[PBEsol ΔSCF on r²SCAN+rVV10 geometries] bare Ge(100), with buckled dimers (p(2×2)), C atom (bonded to 3 H and Al; one of 2 alike) of intact adsorbed AlMe3, coverage 0.78 per nm² (remark: not checked against measurements; at best metastable, as a reacted form is lower): C 1s CLS (reference: C bonded to 3 H and Al in TMAl gas) = -1.25 eV
[HSE06 ΔSCF on r²SCAN geometries] 4H-SiC, pair made of an interstitial H atom and a Sc-on-Si substitution, 4H polytype, charge 0, on the Si site with 4 C at 1.88 to 1.89 Å, atom: C with 1 H at 1.08 Å, 3 Si at 1.90 to 1.91 Å and 1 Sc at 2.16 Å, 1.1 Å from the defect (remark: such values missed their lab check; it made C-H's shift too negative): C 1s core-level shift relative to the same site in the perfect crystal = 0.59 eV, C 1s BE shift referenced to the mean over C sites in the pristine host = 0.56 eV
[RPBE ΔSCF on r²SCAN+rVV10 geometries] bare Ir(111) slab, C atom (in C7H9; bonded to 3 H and C) of the adsorbed product of the step Ru(EtCp)2 → Ru(EtCp)* + EtCp*, adsorbed at a surface density of 0.98 × 10¹⁴ per cm² (remark: not checked against measurements; the product may have lower forms): core-level C 1s binding-energy shift (relative to C bonded to 3 H and C in gaseous Ru(EtCp)2, after adding the adsorbate-free surface's work function) = -0.44 eV
[HSE06 ΔSCF on r²SCAN+rVV10 geometries] aminated (001) surface of monoclinic HfO₂ with 3.8 bridging NH₂ and 3.8 bridging OH groups per nm², C atom (in C7H5CoO2; bonded to H, 2 C and Co; one of 5 alike) of reacted CoCp(CO)2 (turned into C7H7CoNO2 (with NH2 from the slab, on Hf)), adsorbed at a surface density of 0.95 × 10¹⁴ per cm² (remark: not checked against measurements; the surface is metastable, as it has a lower form; other products may be lower; less sure, as electrons probably drifted into a level that the hole pulls down): core-level C 1s binding-energy shift (relative to C bonded to H, 2 C and Co in gaseous CoCp(CO)2) = -1.71 eV
[r²SCAN ΔSCF on r²SCAN+rVV10 geometries] hydroxylated monoclinic ZrO2(-111), with 4.5 bridging OH per nm², C atom (bonded to 2 H, N and C) of intact adsorbed BuNH2, coverage 0.75 per nm² (remark: not checked against measurements; a bond of the surface opens): core-level C 1s binding-energy shift (relative to C bonded to 2 H, N and C in gaseous BuNH2) = -0.74 eV, initial-state part of the C 1s shift (relative to C bonded to 2 H, N and C in gaseous BuNH2) = 0.51 eV, final-state (screening) part of the C 1s shift (relative to C bonded to 2 H, N and C in gaseous BuNH2) = -1.25 eV
[PBEsol ΔSCF on HSE06 geometries] 4H-SiC/SiO₂ heterostructure formed on the polar faces, C atom (bonded to 1 C at 1.52 Å and 3 Si at 1.97 to 1.98 Å; 1.6 Å from the defect's centre; 5.9 Å into the 4H-SiC from the interface at the C face (000-1) of 4H-SiC) at a Si vacancy (charge +2; 6.4 Å into the 4H-SiC from the interface at the C face (000-1) of 4H-SiC) in a stack (remark: atoms' shifts narrowly missed their lab check; one small model of the interface; atoms move off their sites): defect-induced shift in the C 1s binding energy of the same atom = 1.66 eV, initial-state contribution to the C 1s core-level shift relative to the same atom without the defect = 1.87 eV, screening part of the defect-induced C 1s core-level shift (same atom, with vs. without the defect) = -0.21 eV
[PBEsol ΔSCF on r²SCAN+rVV10 geometries] AlN(10-10), with one NH2 on each top Al and one H on each top N, C atom (bonded to 3 H and N; one of 8 alike) of intact adsorbed Hf(NMe2)4, coverage 1.08 per nm² (remark: not checked against measurements): C 1s core-level shift (CLS) vs. C bonded to 3 H and N in gas-phase TDMAH, averaged over 8 such atoms = -1.47 eV
[r²SCAN ΔSCF on r²SCAN+rVV10 geometries] silanol-terminated SiO₂ (α-cristobalite, (101) face) with 4.9 single ≡Si–OH sites per nm², C atom (in a molecule with no bond to the surface; bonded to 3 H and C) of intact adsorbed RuCpEt(CO)2, adsorbed at a surface density of 0.61 × 10¹⁴ per cm² (remark: not checked against measurements): core-level C 1s binding-energy shift (relative to C bonded to 3 H and C in gaseous RuCpEt(CO)2) = 0.22 eV, initial-state part of the C 1s shift (relative to C bonded to 3 H and C in gaseous RuCpEt(CO)2) = 0.69 eV, final-state (screening) part of the C 1s shift (relative to C bonded to 3 H and C in gaseous RuCpEt(CO)2) = -0.47 eV
[r²SCAN ΔSCF on r²SCAN+rVV10 geometries] adsorbate-free In₂O₃(111) in the bixbyite structure, C atom (bonded to 2 O and C, and to O of the surface) of intact adsorbed acetic acid, adsorbed at a surface density of 0.56 × 10¹⁴ per cm² (remark: not checked against measurements; at best metastable, as a reacted form is lower): C 1s binding energy minus that of C bonded to 2 O and C in gaseous AcOH = -2.04 eV, ΔBE_initial-state(C 1s) vs. C bonded to 2 O and C in AcOH(g) = 0.09 eV, ΔBE_final-state(C 1s) vs. C bonded to 2 O and C in AcOH(g) = -2.13 eV
[RPBE ΔSCF on r²SCAN+rVV10 geometries] bare Cu(111), C atom (bonded to 3 H and N; one of 8 alike) of intact adsorbed Ti(NMe2)4, coverage 0.67 per nm² (remark: not checked against measurements): core-level C 1s binding-energy shift (relative to C bonded to 3 H and N in gaseous Ti(NMe2)4, a mean over 8 such atoms, after adding the adsorbate-free surface's work function) = -0.47 eV
[PBEsol ΔSCF on r²SCAN+rVV10 geometries] CoSi₂(111) (bare, Si-Co-Si termination), C atom (bonded to N and 2 C; one of 2 alike) of intact adsorbed benzotriazole, adsorbed at a surface density of 0.91 × 10¹⁴ per cm² (remark: not checked against measurements): core-level C 1s binding-energy shift (relative to C bonded to N and 2 C in gaseous benzotriazole, a mean over 2 such atoms, after adding the adsorbate-free surface's work function) = -0.26 eV
[RPBE ΔSCF on r²SCAN+rVV10 geometries] Ru(0001) with one fcc-bound H atom per top-layer Ru atom, C atom (in a molecule with no bond to the surface; bonded to 3 H and O; 3.7 Å above the adsorbate-free surface's top heavy atom; one of 3 alike) of intact adsorbed Hf(OMe)4, adsorbed at a surface density of 0.99 × 10¹⁴ per cm² (remark: not checked against measurements; the hole is probably overscreened in this small cell): core-level C 1s binding-energy shift (relative to C bonded to 3 H and O in gaseous Hf(OMe)4, after adding the adsorbate-free surface's work function) = -1.07 eV
[r²SCAN ΔSCF on r²SCAN+rVV10 geometries] β-Si₃N₄(0001) surface with 6.0 NH₂ and 6.0 NH groups per nm², C atom (in a molecule with no bond to the surface; bonded to 2 H and 2 C) of intact adsorbed (2,4-dimethylpentadienyl)(ethylcyclopentadienyl)ruthenium, adsorbed at a surface density of 0.67 × 10¹⁴ per cm² (remark: not checked against measurements): core-level C 1s binding-energy shift (relative to C bonded to 2 H and 2 C in gaseous Ru(EtCp)(dmpd)) = -0.69 eV, initial-state part of the C 1s shift (relative to C bonded to 2 H and 2 C in gaseous Ru(EtCp)(dmpd)) = 0.05 eV, final-state (screening) part of the C 1s shift (relative to C bonded to 2 H and 2 C in gaseous Ru(EtCp)(dmpd)) = -0.74 eV
[r²SCAN ΔSCF on r²SCAN+rVV10 geometries] bare Ta(110) slab, C atom (in C2H5; bonded to 3 H and C, and to Ta of the surface) of reacted ZnEt2 (split into C2H5Zn (on Ta) and C2H5 (on Ta)), adsorbed at a surface density of 0.81 × 10¹⁴ per cm² (remark: not checked against measurements; other products may be lower): C 1s CLS (reference: C bonded to 3 H and C in gas-phase Et2Zn, work function φ of the adsorbate-free surface added) = -0.51 eV, initial-state part of the C 1s shift (relative to C bonded to 3 H and C in gaseous ZnEt2, after adding the adsorbate-free surface's work function) = 2.36 eV, final-state (screening) part of the C 1s shift (relative to C bonded to 3 H and C in gaseous ZnEt2, after adding the adsorbate-free surface's work function) = -2.87 eV
[HSE06 ΔSCF on r²SCAN+rVV10 geometries] bare Si0.5Ge0.5(100), with buckled dimers (p(2×2)), C atom (in C2H5Zn; bonded to 2 H, C and Zn) of reacted ZnEt2 (split into C2H5Zn (on Ge) and C2H5 (on Si)), coverage 0.82 per nm² (remark: not checked against measurements; one random arrangement of the alloy; other products may be lower): carbon 1s core-level binding energy shift relative to C with 2 H, C and Zn neighbours in gaseous diethylzinc = -0.69 eV
[r²SCAN ΔSCF on r²SCAN+rVV10 geometries] clean MgO(100), C atom (bonded to H, 2 C and Co; one of 5 alike) of intact adsorbed CoCp(CO)2, adsorbed at a surface density of 0.71 × 10¹⁴ per cm² (remark: not checked against measurements; less sure, as electrons probably drifted into a level that the hole pulls down): core-level C 1s binding-energy shift (relative to C bonded to H, 2 C and Co in gaseous CoCp(CO)2) = -0.37 eV, final-state (screening) part of the C 1s shift (relative to C bonded to H, 2 C and Co in gaseous CoCp(CO)2) = -0.84 eV
[r²SCAN ΔSCF on r²SCAN+rVV10 geometries] bare In0.5Ga0.5As(110), C atom (bonded to H and 2 C) of intact adsorbed hexafluoroacetylacetone (enol), coverage 0.69 per nm² (remark: not checked against measurements; the alloy is an ordered stand-in): C 1s binding energy minus that of C attached to H and 2 C in gas-phase hexafluoroacetylacetone = -2.63 eV, initial-state part of the C 1s shift (relative to C bonded to H and 2 C in gaseous Hhfac) = -0.63 eV, final-state (screening) part of the C 1s shift (relative to C bonded to H and 2 C in gaseous Hhfac) = -2.00 eV
[PBEsol ΔSCF on r²SCAN+rVV10 geometries] amorphous InGaZnO₄ surface with OH at an areal density of 6.9 nm⁻², C atom (in C6H16HfN2; bonded to 2 H, N and C; one of 2 alike) of the adsorbed product of the step O-H* + O-Hf(NEtMe)3* → (O)2Hf(NEtMe)2* + HNEtMe (earlier: Hf(NEtMe)4 binds at O-H and loses NEtMe as HNEtMe), adsorbed at a surface density of 0.86 × 10¹⁴ per cm² (remark: not checked against measurements; one small patch, and a learned potential made the glass; the surface is metastable, as it has a lower form; the product may have lower forms): C 1s CLS relative to C bonded to 2 H, one N and one C in an isolated Hf(NEtMe)4 molecule = -0.33 eV
[r²SCAN ΔSCF on r²SCAN+rVV10 geometries] NH₂/H-terminated GaN(101̄0) (one NH₂ on each top-layer Ga, one H on each top-layer N), C atom (in C5H7O2, which has no bond to the surface; bonded to 3 H and C; one of 2 alike) of reacted acetylacetone (enol) (split into C5H7O2 (with no bond to the surface) and H (on N)), adsorbed at a surface density of 1.01 × 10¹⁴ per cm² (remark: not checked against measurements; other products may be lower): C 1s BE shift relative to the free Hacac molecule (C bonded to 3 H and C), 2-atom average = -1.72 eV, initial-state part of the C 1s shift (relative to C bonded to 3 H and C in gaseous Hacac, a mean over 2 such atoms) = -0.54 eV, final-state (screening) part of the C 1s shift (relative to C bonded to 3 H and C in gaseous Hacac, a mean over 2 such atoms) = -1.18 eV
[r²SCAN ΔSCF on r²SCAN+rVV10 geometries] bare, unpassivated amorphous Al₂O₃, C atom (bonded to 2 C and N) of intact adsorbed aniline, adsorbed at a surface density of 0.90 × 10¹⁴ per cm² (remark: not checked against measurements; one small patch, and a learned potential made the glass): C 1s core-level shift relative to C bonded to N and 2 C in gas-phase aniline = 0.81 eV, initial-state part of the C 1s shift (relative to C bonded to N and 2 C in gaseous aniline) = 1.70 eV, final-state (screening) part of the C 1s shift (relative to C bonded to N and 2 C in gaseous aniline) = -0.89 eV
[PBEsol ΔSCF on r²SCAN+rVV10 geometries] hydroxylated anatase TiO₂(001) surface (4.7 terminal OH/nm²), C atom (bonded to H, O and C, and to O of the surface) of intact adsorbed butanal, adsorbed at a surface density of 0.78 × 10¹⁴ per cm² (remark: not checked against measurements; the real surface's full reconstruction is left out; at best metastable, as a reacted form is lower; a bond of the surface opens): core-level C 1s binding-energy shift (relative to C bonded to H, O and C in gaseous butanal) = -0.02 eV
[r²SCAN ΔSCF on r²SCAN+rVV10 geometries] bare Pt(111) slab, C atom (in C2H5Zn; bonded to 2 H, C and Zn) of the adsorbed product of the step ZnEt2 → ZnEt* + Et*, adsorbed at a surface density of 0.94 × 10¹⁴ per cm² (remark: not checked against measurements; the program warned about the relaxation's electronic state; the product may have lower forms): core-level C 1s binding-energy shift (relative to C bonded to 2 H, C and Zn in gaseous ZnEt2, after adding the adsorbate-free surface's work function) = -0.99 eV, initial-state part of the C 1s shift (relative to C bonded to 2 H, C and Zn in gaseous ZnEt2, after adding the adsorbate-free surface's work function) = 1.26 eV, final-state (screening) part of the C 1s shift (relative to C bonded to 2 H, C and Zn in gaseous ZnEt2, after adding the adsorbate-free surface's work function) = -2.25 eV
[r²SCAN ΔSCF on r²SCAN+rVV10 geometries] clean TiN(100), C atom (in C6H18N3Zr; bonded to 3 H and N; one of 6 alike) of the adsorbed product of the step Zr(NMe2)4 → Zr(NMe2)3* + NMe2*, adsorbed at a surface density of 0.86 × 10¹⁴ per cm² (remark: not checked against measurements; the program warned about the relaxation's electronic state; the product may have lower forms; the hole is probably overscreened in this small cell): core-level C 1s binding-energy shift (relative to C bonded to 3 H and N in gaseous Zr(NMe2)4, a mean over 8 such atoms, after adding the adsorbate-free surface's work function) = -1.57 eV, final-state (screening) part of the C 1s shift (relative to C bonded to 3 H and N in gaseous Zr(NMe2)4, a mean over 8 such atoms, after adding the adsorbate-free surface's work function) = -2.04 eV
[PBEsol ΔSCF on r²SCAN+rVV10 geometries] bare InP(110), C atom (bonded to H and 2 O) of intact adsorbed HCOOH, coverage 0.68 per nm² (remark: not checked against measurements; less sure, as electrons probably drifted into a level that the hole pulls down): C 1s core-electron binding energy shift (ΔCEBE) from C attached to H and 2 O in gaseous HCOOH = -2.35 eV
[HSE06 ΔSCF on r²SCAN geometries] C (Fd3̄m), Pt at a substitutional site, charge 0, atom: C with 4 C at 1.53 to 1.59 Å, 2.7 Å from the defect (remark: such values missed their lab check; the ground state's spin is unsure; one k-point can split like atoms by about 0.3 eV): change in carbon 1s binding energy from its perfect-crystal value = 0.26 eV
[RPBE ΔSCF on r²SCAN+rVV10 geometries] bare Pd(111) slab, C atom (in C2H5; bonded to 3 H and C; one of 2 alike) of reacted AlEt3 (split into C2H5Al (on Pd) and 2 × C2H5 (on Pd)), adsorbed at a surface density of 0.95 × 10¹⁴ per cm² (remark: not checked against measurements; other products may be lower): core-level C 1s binding-energy shift (relative to C bonded to 3 H and C in gaseous AlEt3, after adding the adsorbate-free surface's work function) = -1.26 eV
[all-electron r²SCAN ΔSCF on r²SCAN+rVV10 geometries] gaseous cyclopentadiene (CpH), C atom (bonded to H and 2 C; C-C 1.35 to 1.46 Å; one of 2 alike), molecule in vacuo: C 1s binding energy shift relative to C bonded to 4 H in gas-phase CH₄ = -0.53 eV
[r²SCAN ΔSCF on r²SCAN+rVV10 geometries] pristine hexagonal La₂O₃(0001), C atom (bonded to H and 2 O, and to O of the surface) of intact adsorbed HCOOH, adsorbed at a surface density of 0.83 × 10¹⁴ per cm² (remark: not checked against measurements; at best metastable, as a reacted form is lower; a bond of the surface opens; a little less sure, as it converged slowly): C 1s core-electron binding energy shift (ΔCEBE) from C attached to H and 2 O in gaseous HCOOH = -2.58 eV, final-state (screening) contribution to the C 1s binding-energy shift relative to C bonded to H and 2 O in gaseous HCOOH = -2.25 eV
[r²SCAN ΔSCF on r²SCAN+rVV10 geometries] bare Co(0001), C atom (in CH3; bonded to 3 H, and to 3 Co of the surface) of the adsorbed product of the step OMe* → O* + CH3* (earlier: OMe is adsorbed alone), coverage 1.19 per nm² (remark: not checked against measurements; the product may have lower forms): core-level C 1s binding-energy shift (relative to C bonded to 3 H and O in gaseous MeOH, after adding the adsorbate-free surface's work function) = -3.94 eV, initial-state part of the C 1s shift (relative to C bonded to 3 H and O in gaseous MeOH, after adding the adsorbate-free surface's work function) = 0.13 eV, final-state (screening) part of the C 1s shift (relative to C bonded to 3 H and O in gaseous MeOH, after adding the adsorbate-free surface's work function) = -4.07 eV
[RPBE ΔSCF on r²SCAN+rVV10 geometries] bare Mo(110) slab, C atom (in C6H18N3Ti; bonded to 3 H and N; C-N 1.44 Å) of the adsorbed product of the step Ti(NMe2)4 → Ti(NMe2)3* + NMe2*, adsorbed at a surface density of 0.89 × 10¹⁴ per cm² (remark: not checked against measurements; the product may have lower forms; the hole is probably overscreened in this small cell): core-level C 1s binding-energy shift (relative to C bonded to 3 H and N in gaseous Ti(NMe2)4, a mean over 8 such atoms, after adding the adsorbate-free surface's work function) = -0.67 eV
[PBEsol ΔSCF on r²SCAN+rVV10 geometries] clean (010) surface of β-Ga₂O₃, C atom (in C6H16NSi; bonded to H, N and 2 C; C-N 1.51 Å, C-C 1.52 to 1.53 Å) of reacted SiH3(NiPr2) (split into C6H16NSi (on Ga and O) and H (on Ga)), adsorbed at a surface density of 0.73 × 10¹⁴ per cm² (remark: not checked against measurements; the surface is metastable, as it has a lower form; other products may be lower): core-level C 1s binding-energy shift (relative to C bonded to H, N and 2 C in gaseous SiH3(NiPr2)) = -0.06 eV